The (110) surface of Rb2MnCl4 [I4/mmm] (ending in half a plane of Cl over Rb2MnCl2, from the bulk band edges) was studied in r²SCAN+U+rVV10, where its electron affinity equals 2.16 eV. Within HSE06, an orthorhombic B4S7Sr(100) slab [Pmn21, orthorhombic] (terminated by BS2 over S, from the bulk band edges) is found to have an electron affinity of 2.77 eV. a tetragonal ClHYb(103) slab [P4/nmm, tetragonal] (terminated by YbCl over H, from the bulk band edges) was studied in r2SCAN, where its electron affinity equals 2.03 eV. a tetragonal AgAlCd2Te4(110) slab [I-42m, tetragonal] (terminated by AgAlTe2 over Te, from the bulk band edges) was studied in r²SCAN+rVV10, where its electron affinity equals 4.04 eV.